Simulation summary

According to PBEsol+DMFT, ordered VS<sub>1.5</sub>Se<sub>0.5</sub> [No. 6] (in the unit cell of Mo<sub>2</sub>S<sub>3</sub>Se) has a largest long-lived d-shell local moment in the paramagnetic state of 0.501 Bohr magnetons, a maximum equal-time d-shell moment of 1.821 Bohr magnetons and a mass enhancement m*/m of 1.498. At the mBEEF level, ordered SnS<sub>0.5</sub>Se<sub>0.5</sub> [No. 8] (remark: doubtful: the cell's symmetry or starting geometry may have kept it from a lower structure) shows a V/N of 27 Å³ per atom. According to HISS, Ag<sub>3</sub>SO<sub>4</sub>F [No. 215] (under an applied pressure of 16 GPa) (remark: without LO-TO splitting) has a highest Γ-point phonon frequency of 1206 cm-1. According to DFT-PBEsol, Cd2Zn3Se5 [R3m] (on the lattice of Cd2Zn3S5) has a calculated band gap E<sub>g</sub> of 1.0 eV. At the r2SCAN+D3(BJ) level, CAl4Cl6O [R3m] shows a m<sub>e</sub>* of 1.49 m_e. At the PET-OMAD-S (machine-learned potential) level, TiNb<sub>2</sub>CN<sub>2</sub> [No. 107] shows a lowest zone-centre optic mode frequency (negative when imaginary) of 158.8 cm-1. At the DFT-PBEsol level, ScNi<sub>2</sub>Si<sub>2</sub> (scandium nickel silicide) [No. 139] shows a lowest zone-centre optic mode frequency (negative when imaginary) of 171.9 cm-1. According to HSE03, HfZrZnIn [P4mm] (on the lattice of HfTiZnIn) has a lowest zone-centre optic mode frequency (negative when imaginary) of 102.7 cm-1. According to DFT-HSE06, the In-Zn compound InZn [No. 141] (in the unit cell of InSn) has a density of states N(E) averaged over approximately E<sub>F</sub> ± 0.2 eV of 0.468 states/eV per atom and an average Fermi velocity of 12.94 10⁵ m/s. At the LDA (VWN) level, RuPdSi (ruthenium palladium silicide) [No. 216] shows a density of states N(E) averaged over approximately E<sub>F</sub> ± 0.2 eV of 0.688 states/eV per atom and an average Fermi velocity of 5.166 10⁵ m/s. At the DFT-HSE06 level, HgGa<sub>4</sub>Bi<sub>4</sub>Te (mercury gallium bismuth telluride) [No. 160] shows an E<sub>form</sub> of -0.1 eV atom⁻¹. According to DFT-r2SCAN, MgLuNO [P4/mmm] has a calculated density of 7.983 g/cm3, an average nearest-neighbor distance ⟨d<sub>NN</sub>⟩ of 2.234 Å, an a-axis length of 3.267 Å, a c-axis length of 4.468 Å and a mean bond length between the Lu site and its 6 nearest neighbours of 2.285 Å.